Within r2SCAN, the (211) surface of Th2Hg [I4/mcm] is found to have a work function of 3.56 eV. BaCu2Te2 [Pnma] was studied in the study of doping limits (r²SCAN, against HSE06's band edges), where its n-type doping limit below the conduction-band bottom equals 1.095 eV and its p-type doping limit above the valence-band top equals -0.56 eV. The (110) surface of CaPd4Si2 [P4_2/mnm] was studied in r2SCAN, where its work function equals 4.69 eV. Within r2SCAN, Tl3SbS3 [R3m] is found to have a bulk modulus of 18 GPa. Within LDA, LaAg [Pm-3m] is found to have an energy of formation of -0.22 eV per atom. Within r2SCAN, HfAg [P4/nmm] is found to have a volume of 19.3 Å³ per atom. Within r²SCAN+rVV10, V3Se4 [C2/m] is found to have a density of 5.83 g/cm³, an energy above competing phases of -34 meV/atom, a cohesive energy of 4.71 eV/atom and a states at Fermi level of 0.10 per eV per atom. CaP16Sr16Zn7 [P1] was studied in HSEsol, where its computed band gap equals 1.58 eV.